Calculated properties

DFT-r2SCAN predicts that the point defect O_i in cubic diamond (C) (charge state 0) (remark: such values missed their lab check) has a C 1s E_B(defective) − E_B(pristine) in the initial-state picture for an atom 2.8 Å from the defect centre of -0.05 eV and a C 1s binding-energy shift from the defect-free crystal in the initial-state approximation (average of 2 atoms 3.2 Å from the defect center) of -0.34 eV.
rev-vdW-DF2//r2SCAN+rVV10 gives trimethylaluminium adsorbed on a full inhibitor layer of butanethiol (bound by BuSH → C4H9S* + ½ H2; 5.7 per nm²), less one molecule per cell, on bare Ru(0001) slab (simulation cell cross-section 1.57 nm²) (remark: not checked against measurements) an E_ads of the molecule (negative = bound) of -0.37 eV.
DFT-HSE06 gives an O₂Si-back-bonded Si dangling bond near the SiO2/Si(110) interface (1.4 Å into the amorphous SiO2 from interface 1, total charge +1, reaction: Si-H → bare Si + H in a nearby bond) (remark: one path at one site in one model; this method missed its lab check) an energy of the transition state relative to the neutral passivated site alone and a hole at the valence edge of Si of 2.76 eV and an energy of the final state relative to the neutral passivated site alone and a hole at the valence edge of Si of 2.22 eV.
r2SCAN on r2SCAN+rVV10 geometries predicts that a surface W atom (bonded to 2 H and 10 W, and to C of the adsorbate; level with the adsorbate-free surface's top heavy atom) beside reacted Hf(NMe2)4 (split into C8H23HfN4 (on W) and H (on W)) on W(110) (clean surface) (surface coverage 0.88 nm⁻²) (remark: other products may be lower) has a W Bader charge (ground state) of 0.24 e and a W Bader charge (core-hole state, incl. hole charge) of -0.34 e.
HISS gives near-interfacial V_O in an amorphous HfO2/Al2O3 bilayer, both layers amorphous (distance to interface 2 = 0.5 Å, in a-Al2O3, nearest neighbors 2 × Al, 1 × Hf) (remark: one site in one model; a metastable level in HSE06; a nearby site is lower; a lower state of another sort isn't counted; not converged with the cell's size; a lower structure may be missing; the same calculation in HSE06 missed its lab check) a thermodynamic transition level ε(+2/+1) relative to the valence band maximum of amorphous HfO2 of 3.59 eV.
transition-state theory on r2SCAN+rVV10 predicts that (2,4-dimethylpentadienyl)(ethylcyclopentadienyl)ruthenium adsorbed on a full inhibitor layer of bis(dimethylamino)dimethylsilane (bound by SiMe2(NMe2)2 → SiC4H12N* + C2H6N*; 1.1 per nm²) on clean TiN (100) facet (surface cell area 1.78 nm², p = 10 Pa) (remark: not checked against measurements; its electronic state is in doubt; with estimated vibrations) has a log10(θ) at adsorption-desorption equilibrium for the intact molecule, 250 °C, reactions ignored of -8.7.
PW6B95-D3(BJ)//ωB97X-D3(BJ) predicts that the gas-phase reaction of Ru(dmbd)(CO)2 with CH4 yielding RuH(dmbd)(CH3)(CO)2 via oxidative addition (dmbd: 2,3-dimethylbutadiene) (remark: the same calculation in ωB97M-V missed its lab check on transition metals' reaction enthalpies; a species has a lower, rearranged form; the path may end in a higher isomer of the product) has an enthalpy change from reactants to products at 298 K of 46.1 kJ/mol.
r2SCAN-D4//ωB97X-D3(BJ) gives electron-impact cracking of Co(CO)2(NO)(PH3) gas to Co(CO)(NO)(PH3)⁺ + CO + 2e⁻ (remark: not checked against measurements) a reaction threshold energy from thermochemistry at 0 K of 9.29 eV.
transition-state theory on r2SCAN+rVV10 gives the reaction Hf(NMe2)4 → C8H23HfN4* + H* (by C-H scission; Hf(NMe2)4 = tetrakis(dimethylamido)hafnium) at a full inhibitor layer of bis(dimethylamino)dimethylsilane (bound by SiMe2(NMe2)2 → SiC6H17N2* + ½ H2; 1.2 per nm²), less one molecule per cell, on bare Pt(111) slab (surface cell area 1.67 nm², p = 10 Pa) (remark: not checked against measurements; assumes that the H is carried off; with estimated vibrations) a log₁₀ of the net reaction rate per surface site (s⁻¹) at 150 °C, side reactions ignored of 1.4, a log₁₀ of the net reaction rate per surface site (s⁻¹) at 250 °C, side reactions ignored of 3.5 and a log₁₀ of the net reaction rate per surface site (s⁻¹) at 350 °C, side reactions ignored of 4.0.
scalar-relativistic r2SCAN gives the Cl–Cd pair (neutral atoms, isolated) (different orbitals for different spins, lowest state found) a total spin squared ⟨S²⟩ at an interatomic distance of 0.7 Å of 0.75, a total spin squared ⟨S²⟩ at an interatomic distance of 0.8 Å of 0.75, a total spin squared ⟨S²⟩ at an interatomic distance of 0.9 Å of 0.75, a total spin squared ⟨S²⟩ at an interatomic distance of 1 Å of 0.76, a total spin squared ⟨S²⟩ at an interatomic distance of 1.1 Å of 0.76 and a total spin squared ⟨S²⟩ at an interatomic distance of 1.2 Å of 0.75.
scalar-relativistic r2SCAN predicts that the Kr–Ag pair (neutral atoms, isolated) (minimum-energy electronic state among those found) has an energy separation of the two lowest-lying electronic configurations found at an internuclear distance of 0.3 Å of 0.34 eV, an energy separation of the two lowest-lying electronic configurations found at an internuclear distance of 0.35 Å of 0.90 eV, an energy separation of the two lowest-lying electronic configurations found at an internuclear distance of 0.4 Å of 0.21 eV, an energy separation of the two lowest-lying electronic configurations found at an internuclear distance of 0.5 Å of 0.24 eV and an energy separation of the two lowest-lying electronic configurations found at an internuclear distance of 0.7 Å of 0.98 eV.
DFT-r2SCAN gives a Ga atom (neighbours O at 1.79, 1.86, 1.89 and 1.90 Å; nearest metal Ga at 2.96 Å; 5.03 Å from the defect) at an O vacancy (charge +1; the missing O was bonded to 1 Ga and 2 Zn; nearest metals Zn at 1.6 Å, Zn at 2.0 Å, Ga at 2.8 Å, Ga at 3.2 Å and Ga at 3.4 Å) in a-GaZnO (Ga:Zn = 1:1) (remark: a learned potential made the glass; this form is never the stable one in HSE06) a s contribution to the local spin moment in the PAW sphere of 0.002 electrons, a p-projected spin density integrated over the atomic PAW sphere of 0.002 electrons and a d spin density integrated over the atom's PAW sphere of 0.000 electrons.